Calculations on Rb2PbF2Cl2 (space group No. 139) (using the Cs2PbF2Cl2 cell parameters) with HSE yield a calculated E_gap of 4.63 eV.
With evGW0@r²SCAN, we obtain for ScHfTaO6 (space group No. 102) (+4.5% strain along [100], no Poisson relaxation) a calculated E_gap of 5.29 eV.
Calculations on BeZn3O4 (space group No. 121) (at 7.5 gigapascals) with HSE yield a calculated E_gap of 3.51 eV.
Calculations on ordered BCl1.5I1.5 (space group No. 174) with HSE06+D3 yield a calculated E_gap of 3.71 eV.